With r²SCAN, we obtain for In3Sc7N2 in Cmmm, #65 an interband ε2 (3 eV) of 14 and an interband ε2 (5 eV) of 9.1.

Calculations on chi-Co3W with r²SCAN (remark: metallic, and in good metals electrons carry most of the heat) yield a bulk over shear modulus of 1.91, a longitudinal sound speed of 5.76 km/s, a transverse sound speed of 3.20 km/s, a mean sound speed of 3.56 km/s, a Debye temperature of 469 K and a minimum lattice thermal conductivity of 1.3 W/(m K).